First-principles data

DD-PBE0 on HSE06 geometries predicts that a Zn dopant on a Si site in sinoite (Si₂N₂O) (charge 0, spin 1, about C1 symmetry, nucleus: N with 2 Si at 1.66 to 1.67 Å and 1 Zn at 1.92 Å, 3.03 Å from the atom with the most spin) has an a_iso(¹⁴N) of 6.21 MHz, an axial part b of the ¹⁴N hyperfine interaction (A∥ = a_iso + 2b) of 1.40 MHz, a ¹⁴N quadrupole coupling constant e²qQ/h of -1.81 MHz and a N↑ − N↓ in the atom's Voronoi cell of 0.051 electrons. r²SCAN on HSE06 geometries gives interstitial Si in β-Si3N4 (space group P63/m) (charge +3, spin 1/2, about Cs symmetry, nucleus: N with 3 Si at 1.74 to 1.76 Å, 1.74 Å from the atom with the most spin) (remark: in a test radical the isotropic part was over 25% off the all-electron value) an a_iso(¹⁴N) of 13.8 MHz and an axial part b of the ¹⁴N hyperfine interaction (A∥ = a_iso + 2b) of 8.23 MHz. HSE06 gives an Al dopant on a Ga site next to a vacant Ga site in GaN (charge -1, spin 1, about C1 symmetry, nucleus: N with 3 Ga at 1.86 to 1.87 Å, 3.47 Å from the atom with the most spin) an a_iso(¹⁴N) of 4.20 MHz, an axial part b of the ¹⁴N hyperfine interaction (A∥ = a_iso + 2b) of 1.80 MHz, a ¹⁴N quadrupole coupling constant e²qQ/h of -1.77 MHz, a ηQ of 0.09, a N↑ − N↓ in the atom's Voronoi cell of 0.071 electrons and a PAW-sphere s spin population of the atom of 0.004 electrons. r²SCAN on HSE06 geometries gives interstitial N in wurtzite AlN (space group P63mc) (charge +1, spin 1, about Cs symmetry, nucleus: N with 4 Al at 1.84 to 1.91 Å, 2.78 Å from the atom with the most spin, mean of 6 alike) (remark: in a test radical the isotropic part was over 25% off the all-electron value) an a_iso(¹⁴N) of 3.14 MHz and an axial part b of the ¹⁴N hyperfine interaction (A∥ = a_iso + 2b) of 0.97 MHz. r²SCAN on HSE06 geometries gives a F dopant on an O site next to a N dopant on an O site in ZnO (charge +1, spin 1/2, about Cs symmetry, nucleus: N with 4 Zn at 1.91 to 2.04 Å, part of the defect and with the most spin) (remark: in a test radical the isotropic part was over 25% off the all-electron value) an a_iso(¹⁴N) of 39.2 MHz and an axial part b of the ¹⁴N hyperfine interaction (A∥ = a_iso + 2b) of 27.7 MHz.